CdCl2 (P-3m1)
functional: PBE0@PBE
calculated band gap E_g: 5.56 eV
lab value: CdCl2 (phase not stated): band gap = 6.7 eV (35 K, approximate, onset of interband transition above exciton peak, reflectance)